Simulation summary

Within r2SCAN, silicon-site boron next to carbon-site boron in 4H-SiC (4H polytype, charge -1, Cs symmetry, atom: the defect's B nearest to Si, with 3 Si and 1 B as neighbours) is found to have a single-atom spring constant k_max along the stiffest direction with all other atoms clamped of 24.6 eV/Å², an on-site IFC (intermediate axis, other atoms fixed) of 24.0 eV/Å² and an on-site IFC (softest axis, other atoms fixed) of 11.7 eV/Å².